Calculated properties

amorphous In-Ga-Zn-O (In:Ga:Zn = 1:4:1), O atom (bonded to 1 In and 3 Ga at 1.84 to 2.61 Å), quenched sample no. 6, free of defects | r2SCAN with semicore states (remark: such values missed their lab check; a learned potential made the glass) | ¹⁷O NMR quadrupolar coupling parameter C_Q: 3.21 MHz